An In atom (bonded to 5 O; 3.46 Å from the defect) at interstitial H (charge -1; as a hydroxyl; nearest metals Zn at 2.5 Å, Zn at 2.5 Å, Zn at 2.5 Å, Zn at 2.6 Å and Zn at 3.1 Å) in non-crystalline In–Ga–Zn oxide with [In]:[Ga]:[Zn] = 1:1:4 was studied in r²SCAN (remark: not checked against measurements; a learned potential made the glass; metals trap two of the electrons, and in HSE06 such forms are almost never as stable as charge +1; without the cell's charged background, about 0.2 eV higher per unit of positive charge; with the core hole its sign may differ), where its initial-state indium 1s core-electron binding energy minus its mean value in the film without defects equals -0.06 eV and its initial-state chemical shift of the In 1s XPS binding energy from the same atom's defect-free value equals -0.05 eV.
An In atom (bonded to 6 O; to 5 O without the defect; 2.76 Å from the defect) at an O vacancy holding two H (charge +2; as one H on metal and a hydroxyl; the missing O was bonded to 2 In and 2 Zn; nearest metals In at 2.0 Å, Zn at 2.5 Å, In at 2.8 Å, Zn at 3.1 Å and Zn at 3.5 Å) in non-crystalline In–Ga–Zn oxide with [In]:[Ga]:[Zn] = 1:1:2 was studied in r²SCAN (remark: not checked against measurements; a learned potential made the glass; without the cell's charged background, about 0.2 eV higher per unit of positive charge; with the core hole its sign may differ), where its initial-state indium 1s core-electron binding energy minus its mean value in the film without defects equals 0.59 eV and its initial-state chemical shift of the In 1s XPS binding energy from the same atom's defect-free value equals 0.44 eV.
Within r²SCAN, an In atom (bonded to 5 O; 3.76 Å from the defect) at an O vacancy holding one H (charge +1; as H on metal; the missing O was bonded to 2 In and 1 Ga; nearest metals In at 2.0 Å, In at 2.4 Å, Ga at 2.4 Å, Ga at 3.2 Å and Zn at 3.5 Å) in non-crystalline In–Ga–Zn oxide with [In]:[Ga]:[Zn] = 3:1:2 (remark: not checked against measurements; a learned potential made the glass; without the cell's charged background, about 0.2 eV higher per unit of positive charge; with the core hole its sign may differ) is found to have an initial-state indium 1s core-electron binding energy minus its mean value in the film without defects of 0.25 eV and an initial-state chemical shift of the In 1s XPS binding energy from the same atom's defect-free value of 0.07 eV.
An In atom (bonded to 6 O; 3.04 Å from the defect) at interstitial H (charge -1; as H on metal; nearest metals Ga at 1.6 Å, Zn at 3.0 Å, In at 3.0 Å, Zn at 3.1 Å and Ga at 3.2 Å) in amorphous phase of InGaZnO4 (270 K/ps quench) was studied in r²SCAN (remark: not checked against measurements; a learned potential made the glass; usually not the lowest form at this charge; includes a lasting rearrangement of the glass; without the cell's charged background, about 0.2 eV higher per unit of positive charge; with the core hole its sign may differ), where its initial-state indium 1s core-electron binding energy minus its mean value in the film without defects equals 0.19 eV and its initial-state chemical shift of the In 1s XPS binding energy from the same atom's defect-free value equals 0.10 eV.
An In atom (bonded to 5 O; 3.90 Å from the defect) at an O vacancy (charge 0; the missing O was bonded to 3 In and 1 Zn; nearest metals Zn at 1.9 Å, In at 2.0 Å, In at 2.1 Å, In at 2.3 Å and In at 3.7 Å) in non-crystalline In–Ga–Zn oxide with [In]:[Ga]:[Zn] = 4:1:1 was studied in r²SCAN (remark: not checked against measurements; a learned potential made the glass; it may ionize in a larger cell; with the core hole its sign may differ), where its initial-state indium 1s core-electron binding energy minus its mean value in the film without defects equals 0.39 eV and its initial-state chemical shift of the In 1s XPS binding energy from the same atom's defect-free value equals 0.06 eV.
Within r²SCAN, an In atom (neighbours O at 2.06, 2.09, 2.15, 2.18 and 2.34 Å; nearest metal Zn at 3.01 Å) in non-crystalline In–Ga–Zn oxide with [In]:[Ga]:[Zn] = 3:2:1 (pristine structure from quench run 2) (remark: not checked against measurements; a learned potential made the glass) is found to have an initial-state indium 1s core-electron binding energy minus its mean value in the film without defects of 0.28 eV.
Within r²SCAN, an In atom (bonded to 5 O and 1 H; to 5 O without the defect; 1.93 Å from the defect) at interstitial H (charge -1; as H on metal; nearest metals In at 1.9 Å, In at 1.9 Å, Ga at 2.8 Å, Ga at 2.9 Å and In at 3.2 Å) in non-crystalline In–Ga–Zn oxide with [In]:[Ga]:[Zn] = 4:2:3 (remark: not checked against measurements; a learned potential made the glass; usually not the lowest form at this charge; without the cell's charged background, about 0.2 eV higher per unit of positive charge; with the core hole its sign may differ) is found to have an initial-state indium 1s core-electron binding energy minus its mean value in the film without defects of -0.26 eV and an initial-state chemical shift of the In 1s XPS binding energy from the same atom's defect-free value of -0.18 eV.
Within r²SCAN, an In atom (neighbours O at 2.12, 2.15, 2.18, 2.21 and 2.26 Å; H at 1.91 Å; nearest metal In at 3.23 Å; 1.91 Å from the defect) at an O vacancy holding one H (charge +1; as H on metal; the missing O was bonded to 4 In; nearest metals In at 1.9 Å, In at 2.2 Å, In at 2.3 Å, In at 2.5 Å and In at 3.7 Å) in amorphous In2O3 (remark: not checked against measurements; a learned potential made the glass; without the cell's charged background, about 0.2 eV higher per unit of positive charge; with the core hole its sign may differ) is found to have an initial-state indium 1s core-electron binding energy minus its mean value in the film without defects of 0.18 eV and an initial-state chemical shift of the In 1s XPS binding energy from the same atom's defect-free value of 0.39 eV.
An In atom (neighbours O at 2.13, 2.19, 2.23, 2.26 and 2.32 Å; H at 1.87 Å; nearest metal In at 3.29 Å; 1.87 Å from the defect) at interstitial H (charge -1; as H on metal; nearest metals In at 1.9 Å, In at 1.9 Å, In at 2.8 Å, Zn at 3.0 Å and Zn at 3.2 Å) in amorphous In-Ga-Zn oxide (In:Ga:Zn = 5:1:6) was studied in r²SCAN (remark: not checked against measurements; a learned potential made the glass; usually not the lowest form at this charge; without the cell's charged background, about 0.2 eV higher per unit of positive charge; with the core hole its sign may differ), where its initial-state indium 1s core-electron binding energy minus its mean value in the film without defects equals 0.38 eV and its initial-state chemical shift of the In 1s XPS binding energy from the same atom's defect-free value equals 0.22 eV.
Within r²SCAN, an In atom (bonded to 5 O; 3.89 Å from the defect) at an O vacancy (charge 0; the missing O was bonded to 1 In and 3 Zn; nearest metals Zn at 1.4 Å, Zn at 1.8 Å, Zn at 1.9 Å, In at 2.3 Å and Zn at 3.0 Å) in In-Zn-O in the amorphous phase (In:Zn at. ratio 1:1) (remark: not checked against measurements; a learned potential made the glass; with the core hole its sign may differ) is found to have an initial-state indium 1s core-electron binding energy minus its mean value in the film without defects of -0.21 eV and an initial-state chemical shift of the In 1s XPS binding energy from the same atom's defect-free value of 0.13 eV.
An In atom (bonded to 5 O; 3.60 Å from the defect) at an O vacancy (charge 0; the missing O was bonded to 1 In, 1 Ga and 1 Zn; nearest metals Ga at 1.4 Å, In at 1.8 Å, Zn at 2.0 Å, In at 3.6 Å and In at 3.8 Å) in non-crystalline In–Ga–Zn oxide with [In]:[Ga]:[Zn] = 2:1:1 was studied in r²SCAN (remark: not checked against measurements; a learned potential made the glass; with the core hole its sign may differ), where its initial-state indium 1s core-electron binding energy minus its mean value in the film without defects equals -0.05 eV and its initial-state chemical shift of the In 1s XPS binding energy from the same atom's defect-free value equals 0.09 eV.
Within r²SCAN, an In atom (neighbours O at 2.05, 2.15, 2.17 and 2.24 Å; H at 1.92 Å; nearest metal In at 3.11 Å; 1.92 Å from the defect) at an O vacancy holding one H (charge -1; as H on metal; the missing O was bonded to 3 In; nearest metals In at 2.0 Å, In at 2.0 Å, In at 2.2 Å, In at 3.3 Å and In at 3.8 Å) in In-Zn-O in the amorphous phase (In:Zn at. ratio 2:1) (remark: not checked against measurements; a learned potential made the glass; the structure isn't a minimum in HSE06; it may ionize in a larger cell; metals trap two of the electrons, and in HSE06 such forms are almost never as stable as charge +1; includes a lasting rearrangement of the glass; without the cell's charged background, about 0.2 eV higher per unit of positive charge; with the core hole its sign may differ) is found to have an initial-state indium 1s core-electron binding energy minus its mean value in the film without defects of 0.34 eV and an initial-state chemical shift of the In 1s XPS binding energy from the same atom's defect-free value of 0.47 eV.
An In atom (with a share of the trapped electrons; neighbours O at 2.16, 2.22, 2.25, 2.32 and 2.33 Å; nearest metal In at 2.88 Å; 1.8 Å from the defect) at an O vacancy (charge 0; the missing O was bonded to 3 In; nearest metals In at 1.7 Å, In at 1.8 Å, In at 2.2 Å, In at 3.2 Å and Ga at 3.6 Å) in amorphous In-Ga-Zn oxide (In:Ga:Zn = 3:1:1) was studied in r²SCAN (remark: not checked against measurements; a learned potential made the glass; with the core hole its sign may differ), where its initial-state indium 1s core-electron binding energy minus its mean value in the film without defects equals 0.21 eV and its initial-state chemical shift of the In 1s XPS binding energy from the same atom's defect-free value equals 0.64 eV.
Within r²SCAN, an In atom (bonded to 6 O; 2.53 Å from the defect) at interstitial H (charge -1; as a hydroxyl; nearest metals In at 2.4 Å, In at 2.5 Å, In at 2.5 Å, In at 2.6 Å and In at 3.1 Å) in amorphous In-Ga-Zn oxide (In:Ga:Zn = 10:1:1) (remark: not checked against measurements; a learned potential made the glass; it may ionize in a larger cell; metals trap two of the electrons, and in HSE06 such forms are almost never as stable as charge +1; includes a lasting rearrangement of the glass; without the cell's charged background, about 0.2 eV higher per unit of positive charge; with the core hole its sign may differ) is found to have an initial-state indium 1s core-electron binding energy minus its mean value in the film without defects of 0.31 eV and an initial-state chemical shift of the In 1s XPS binding energy from the same atom's defect-free value of 0.31 eV.
An In atom (bonded to 5 O; 2.60 Å from the defect) at interstitial H (charge +1; as a hydroxyl; nearest metals In at 2.4 Å, In at 2.6 Å, Ga at 2.7 Å, In at 3.1 Å and In at 3.3 Å) in non-crystalline In–Ga–Zn oxide with [In]:[Ga]:[Zn] = 2:2:1 was studied in r²SCAN (remark: not checked against measurements; a learned potential made the glass; includes a lasting rearrangement of the glass; without the cell's charged background, about 0.2 eV higher per unit of positive charge; with the core hole its sign may differ), where its initial-state indium 1s core-electron binding energy minus its mean value in the film without defects equals 0.55 eV and its initial-state chemical shift of the In 1s XPS binding energy from the same atom's defect-free value equals 0.07 eV.
An In atom (bonded to 4 O and 1 H; to 5 O without the defect; 1.90 Å from the defect) at an O vacancy holding one H (charge +1; as H on metal; the missing O was bonded to 1 In and 2 Ga; nearest metals Zn at 2.0 Å, In at 2.3 Å, Ga at 2.7 Å, Ga at 3.1 Å and Ga at 3.4 Å) in non-crystalline In–Ga–Zn oxide with [In]:[Ga]:[Zn] = 1:4:1 was studied in r²SCAN (remark: not checked against measurements; a learned potential made the glass; includes a lasting rearrangement of the glass; without the cell's charged background, about 0.2 eV higher per unit of positive charge; with the core hole its sign may differ), where its initial-state indium 1s core-electron binding energy minus its mean value in the film without defects equals 0.26 eV and its initial-state chemical shift of the In 1s XPS binding energy from the same atom's defect-free value equals 0.06 eV.
Within r²SCAN, an In atom (bonded to 6 O; 3.95 Å from the defect) at an O vacancy holding two H (charge 0; as two H on metals; the missing O was bonded to 3 In and 1 Ga; nearest metals Ga at 1.9 Å, In at 2.3 Å, In at 2.3 Å, In at 2.4 Å and In at 3.5 Å) in amorphous In-Ga-Zn oxide (In:Ga:Zn = 5:1:3) (remark: not checked against measurements; a learned potential made the glass; with the core hole its sign may differ) is found to have an initial-state indium 1s core-electron binding energy minus its mean value in the film without defects of 0.22 eV and an initial-state chemical shift of the In 1s XPS binding energy from the same atom's defect-free value of 0.32 eV.
An In atom (bonded to 5 O and 1 H; to 5 O without the defect; 1.96 Å from the defect) at interstitial H (charge -1; as H on metal; nearest metals In at 1.9 Å, In at 2.0 Å, Zn at 3.1 Å, Zn at 3.3 Å and Zn at 3.5 Å) in amorphous In-Ga-Zn oxide (In:Ga:Zn = 2:1:2) was studied in r²SCAN (remark: not checked against measurements; a learned potential made the glass; usually not the lowest form at this charge; includes a lasting rearrangement of the glass; without the cell's charged background, about 0.2 eV higher per unit of positive charge; with the core hole its sign may differ), where its initial-state indium 1s core-electron binding energy minus its mean value in the film without defects equals -0.26 eV and its initial-state chemical shift of the In 1s XPS binding energy from the same atom's defect-free value equals -0.53 eV.
Within r²SCAN, an In atom (bonded to 5 O; 3.95 Å from the defect) at interstitial H (charge -1; as H on metal; nearest metals In at 1.8 Å, Ga at 2.3 Å, Ga at 2.9 Å, In at 3.0 Å and Ga at 3.2 Å) in amorphous In-Ga oxide (In:Ga = 1:1) (remark: not checked against measurements; a learned potential made the glass; usually not the lowest form at this charge; without the cell's charged background, about 0.2 eV higher per unit of positive charge; with the core hole its sign may differ) is found to have an initial-state indium 1s core-electron binding energy minus its mean value in the film without defects of 0.07 eV and an initial-state chemical shift of the In 1s XPS binding energy from the same atom's defect-free value of -0.02 eV.
An In atom (bonded to 5 O; 3.45 Å from the defect) (the lower in shift of 2 such) at an O vacancy holding one H (charge -1; as H on metal; the missing O was bonded to 2 In and 1 Ga; nearest metals In at 2.0 Å, In at 2.0 Å, In at 3.4 Å, In at 3.4 Å and In at 3.5 Å) in In-Ga-O in the amorphous phase (In:Ga at. ratio 3:1) was studied in r²SCAN (remark: not checked against measurements; a learned potential made the glass; metals trap two of the electrons, and in HSE06 such forms are almost never as stable as charge +1; without the cell's charged background, about 0.2 eV higher per unit of positive charge; with the core hole its sign may differ), where its initial-state indium 1s core-electron binding energy minus its mean value in the film without defects equals -0.18 eV and its initial-state chemical shift of the In 1s XPS binding energy from the same atom's defect-free value equals -0.57 eV.
An In atom (bonded to 6 O; 2.54 Å from the defect) at interstitial H (charge -1; as a hydroxyl; nearest metals Ga at 2.5 Å, In at 2.5 Å, Ga at 2.6 Å, Ga at 3.0 Å and Ga at 3.0 Å) in non-crystalline In–Ga–Zn oxide with [In]:[Ga]:[Zn] = 2:3:1 was studied in r²SCAN (remark: not checked against measurements; a learned potential made the glass; it may ionize in a larger cell; metals trap two of the electrons, and in HSE06 such forms are almost never as stable as charge +1; without the cell's charged background, about 0.2 eV higher per unit of positive charge; with the core hole its sign may differ), where its initial-state indium 1s core-electron binding energy minus its mean value in the film without defects equals 0.35 eV and its initial-state chemical shift of the In 1s XPS binding energy from the same atom's defect-free value equals 0.08 eV.